Calculated properties

We ran DFT (r2SCAN) on Cl on the Se site in ordered Mg0.125Zn0.875Se [F-43m, cubic] (ordered-alloy host, Wyckoff position 16e, coordinated by 3 Zn and 1 Mg (mean bond length 2.47 Å)) and found that its chlorine Bader net charge at a total defect charge of +1 is -0.77 e.